Calculated properties

[HSE] LaScSiO [P4/nmm, tetragonal]: calculated lowest direct bandgap = 0.89 eV
[HSE] SrPbSe2 [R-3m]: calculated lowest direct bandgap = 2.11 eV, calculated band gap with SOC = 1.64 eV
[HSEsol] ZnSi3P2 [Cmc2_1, orthorhombic]: calculated lowest direct bandgap = 1.30 eV, density = 3.07 g/cc, energy relative to competing phases = 182 meV atom⁻¹
[r2SCANh] TlBaTiTaO6 [R3m, rhombohedral]: calculated lowest direct bandgap = 2.28 eV, calculated band gap with SOC = 2.11 eV, density = 8.38 g/cc, energy relative to competing phases = 67 meV atom⁻¹
[r²SCAN] half-Heusler LuNiBi: calculated lowest direct bandgap = 0.49 eV
[HSE] Tl2S3 [P63mc]: calculated lowest direct bandgap = 0.82 eV, calculated band gap with SOC = 0.43 eV
[HSE] NaSrHgBi [P4/nmm]: calculated lowest direct bandgap = 0.71 eV
[HSE] KLuMg6S8 [P-3m1, trigonal]: calculated lowest direct bandgap = 3.98 eV
[HSE] rock-salt BaO [Fm-3m]: calculated lowest direct bandgap = 3.32 eV [expt.: smallest direct gap = 3.98 eV (NaCl type, single crystal, 2 K, direct gap at X point)]
[r2SCANh] Hf3(CN2)F10 [C2/m, monoclinic]: calculated lowest direct bandgap = 4.78 eV, calculated band gap with SOC = 4.75 eV, density = 4.61 g/cc, energy relative to competing phases = 51 meV atom⁻¹
[HSE] La3Co2Ga3O12 [Ia-3d, cubic]: calculated lowest direct bandgap = 3.95 eV, calculated band gap with SOC = 3.95 eV
[r²SCAN] SrScCrO4 [Pnma, orthorhombic]: calculated lowest direct bandgap = 2.18 eV
[HSE] Ca3Al2Ge3O12 [C2, monoclinic]: calculated lowest direct bandgap = 5.30 eV [expt.: Ca3Al2Ge3O12 (garnet, Ia-3d): optical gap = 6.0 eV (approximate, absorption edge near 210 nm, diffuse reflectance)]
[HSE] SrTi3O7 [P2_1/m, monoclinic]: calculated lowest direct bandgap = 4.57 eV, density = 4.27 g/cc, energy relative to competing phases = 4 meV atom⁻¹
[HSE] CoSc3O6 [R-3]: calculated lowest direct bandgap = 4.55 eV
[HSE] La2GaSbO7 [Imma, orthorhombic]: calculated lowest direct bandgap = 3.94 eV, calculated band gap with SOC = 3.94 eV